Computed values

Q: What does r2SCAN give for CaSn(CO3)2 in P2_1/c, monoclinic?
A: The theoretical density is 3.64 g/cm³, the E_compound − E_competing phases is 87 meV per atom and the energy of cohesion is 5.66 eV atom⁻¹.

In experiments on NiFe2O4 (spinel, Fd-3m), the density is 5.38 g/cm³ (298 K).
Q: What does r²SCAN+U give for NiFe2O4 in Pmma, orthorhombic?
A: The theoretical density is 5.26 g/cm³ and the E_compound − E_competing phases is 80 meV per atom.

Task: estimate the r2SCAN result for Sr2AlOsO6 in Fm-3m.
Answer: theoretical density 7.06 g/cm³, E_compound − E_competing phases -49 meV per atom and energy of cohesion 5.86 eV atom⁻¹

Q: What does r2SCAN give for Zr3O2 in Amm2, orthorhombic (NM calculation)?
A: The theoretical density is 6.71 g/cm³, the energy of cohesion is 6.87 eV atom⁻¹ and the D(E_F) is 0.171 per eV per atom.

Q: What does r²SCAN+rVV10 give for NbSeO4 in P1, triclinic?
A: The theoretical density is 4.32 g/cm³, the E_compound − E_competing phases is 51 meV per atom and the energy of cohesion is 5.43 eV atom⁻¹.

Q: What does r2SCAN give for InTa3N6 in Pna2_1, orthorhombic?
A: The theoretical density is 9.91 g/cm³, the E_compound − E_competing phases is 116 meV per atom and the energy of cohesion is 6.42 eV atom⁻¹.

Q: What does r²SCAN+U give for Au2ZrTiO5 in P-1, triclinic?
A: The theoretical density is 8.16 g/cm³, the E_compound − E_competing phases is 73 meV per atom and the D(E_F) is 0.08 per eV per atom.

Q: What does r2SCAN give for SrIn2GeO6 in I4_1/acd, tetragonal?
A: The theoretical density is 5.99 g/cm³, the E_compound − E_competing phases is 43 meV per atom and the energy of cohesion is 4.92 eV atom⁻¹.

Q: What does r²SCAN+rVV10 give for WAl2As4 in I-4, tetragonal?
A: The theoretical density is 5.32 g/cm³, the E_compound − E_competing phases is 477 meV per atom, the energy of cohesion is 3.93 eV atom⁻¹ and the D(E_F) is 0.14 per eV per atom.

Q: What does r2SCAN give for Ba8Sc2Cr4Hf5Ge2V2O20 in P4/mmm, tetragonal?
A: The theoretical density is 7.05 g/cm³, the E_compound − E_competing phases is 47 meV per atom, the energy of cohesion is 6.21 eV atom⁻¹ and the D(E_F) is 0.11 per eV per atom.

Task: estimate the r2SCAN result for SrTa3O4 in Ama2, orthorhombic.
Answer: theoretical density 10.26 g/cm³, E_compound − E_competing phases 82 meV per atom, energy of cohesion 7.12 eV atom⁻¹ and D(E_F) 0.13 per eV per atom

Q: What does r2SCAN give for Li9Ca2MgOF13 in I4/mmm, tetragonal?
A: The theoretical density is 2.90 g/cm³, the E_compound − E_competing phases is 29 meV per atom and the energy of cohesion is 4.70 eV atom⁻¹.

In the lab, AlPO4 (P3121) shows a density of 2.618 g/cm³ (berlinite, calculated from X-ray cell).
Task: estimate the r2SCAN result for berlinite (AlPO4) in P3121.
Answer: theoretical density 2.61 g/cm³, E_compound − E_competing phases -80 meV per atom and energy of cohesion 5.92 eV atom⁻¹

Task: estimate the r2SCAN result for Li2Mn2GaTe5 in P2_1, monoclinic.
Answer: theoretical density 4.50 g/cm³, E_compound − E_competing phases 70 meV per atom, energy of cohesion 3.03 eV atom⁻¹ and D(E_F) 0.28 per eV per atom

Measurements on SiTe2 (phase not stated) find a density of 4.39 g/cm³.
Q: What does r2SCAN give for SiTe2 in Ibam, orthorhombic?
A: The theoretical density is 4.17 g/cm³ and the energy of cohesion is 3.15 eV atom⁻¹.

Task: estimate the r²SCAN+rVV10 result for NiMnTe3 in R-3.
Answer: theoretical density 7.13 g/cm³, E_compound − E_competing phases 110 meV per atom, energy of cohesion 3.44 eV atom⁻¹ and D(E_F) 0.56 per eV per atom